Calculated properties

Pt2CdGa2 in P-3m1 | r²SCAN | minimum optical phonon frequency ω_min at the Γ point (imaginary modes negative): 77.24 cm-1
L10 NiFe in P4/mmm, under uniaxial strain of -3% in the [100] direction | MACE-MPA-0 (machine-learned potential) | minimum optical phonon frequency ω_min at the Γ point (imaginary modes negative): 170.7 cm-1